First-principles data

Within r²SCAN+rVV10, La₃AuSnSe₇ (lanthanum gold tin selenide) in #173 is found to have a shear modulus of 28.8 GPa, a modulus of elasticity in tension of 73.9 GPa, a Poisson coefficient of 0.28, a ρ of 6.71 g/cm^3, an inverse volume compressibility of 57.0 GPa and an elastic anisotropy (universal index) of 0.10.
MnNi₅As (manganese nickel arsenide) in #123 was studied in DFT (r2SCAN), where its shear modulus equals 74.3 GPa, its modulus of elasticity in tension equals 195 GPa, its Poisson coefficient equals 0.31, its ρ equals 8.35 g/cm^3, its inverse volume compressibility equals 172 GPa and its elastic anisotropy (universal index) equals 0.70.
Cu₂MgO₄ (copper magnesium oxide) in #88 was studied in DFT (r2SCAN), where its shear modulus equals 70.9 GPa, its modulus of elasticity in tension equals 183 GPa, its Poisson coefficient equals 0.29, its ρ equals 5.33 g/cm^3, its inverse volume compressibility equals 144 GPa and its elastic anisotropy (universal index) equals 0.45.
potassium thioarsenate (K₃AsS₄) in #62 was studied in r²SCAN+rVV10, where its shear modulus equals 11.4 GPa, its modulus of elasticity in tension equals 28.9 GPa, its Poisson coefficient equals 0.27, its ρ equals 2.42 g/cm^3, its inverse volume compressibility equals 20.6 GPa and its elastic anisotropy (universal index) equals 0.24.